Simulation summary

| crystal | case | method | remark | coating-induced spin moment change of the ferromagnetic slab [μB per molecule] |
|---|---|---|---|---|
| bare Co(0001) surface | ordered monolayer of the alkyne C14H26 (R-C≡CH → RCC* + ½ H2, R = dodecyl), 5.44 molecules/nm², 2 per cell | r2SCAN+rVV10 on rev-vdW-DF2 geometries | not checked against measurements; uncertain by about 0.2 μB | -0.5 |